Computed values

Formula	Space group	System	Theory	Remark	Result
low quartz (SiO₂)	-	carbon-fluorine pair (C_O–Fᵢ), defect charge -1, C1 point symmetry	PBEsol at r²SCAN's lattice	-	bond length r(F–C) in the defect centre 1.445 Å
bare amorphous InGaZnO4	-	F atom (bonded to C; one of 2 alike) of intact adsorbed CF2, coverage 0.86 per nm²	r²SCAN+rVV10	one small patch, and a learned potential made the glass; at best metastable, as a reacted form is lower; a bond of the surface opens	length of the F–C bond 1.41 Å; height above the topmost non-hydrogen atom of the adsorbate-free surface -0.4 Å
4H-SiC	P6₃mc	interstitial fluorine, 4H polytype, charge state +1, point group Cs	RPBE at r²SCAN's lattice	-	bond length r(F–C) in the defect centre 1.501 Å
bare (110) face of RuAl	-	F atom (bonded to C) of intact adsorbed CF, surface coverage 1.00 nm⁻²	r²SCAN+rVV10	at best metastable, as a reacted form is lower	length of the F–C bond 1.33 Å; height above the topmost non-hydrogen atom of the adsorbate-free surface 2.6 Å
hydroxylated m-HfO₂(1̄11) with terminal and bridging OH coverages of 2.3 and 2.3 nm⁻²	-	F atom (bonded to C; one of 3 alike) of intact adsorbed CF3COOH, surface coverage 0.76 nm⁻²	r²SCAN+rVV10	at best metastable, as a reacted form is lower; a bond of the surface opens	length of the F–C bond 1.34 Å; height above the topmost non-hydrogen atom of the adsorbate-free surface 1.6 Å
bare CoSi2(111), ending in a Si-Co-Si trilayer	-	F atom (bonded to C; one of 2 alike) of intact adsorbed CF2, coverage 0.91 per nm²	r²SCAN+rVV10	at best metastable, as a reacted form is lower	length of the F–C bond 1.35 Å; height above the topmost non-hydrogen atom of the adsorbate-free surface 2.1 Å
bare cubic TaN(100), distorted	-	F atom (bonded to C; one of 6 alike) of intact adsorbed hexafluoroacetylacetone (enol), coverage 0.65 per nm²	r²SCAN+rVV10	the thin slab distorts; the surface is metastable, as it has a lower form	length of the F–C bond 1.35 Å; height above the topmost non-hydrogen atom of the adsorbate-free surface 2.7 Å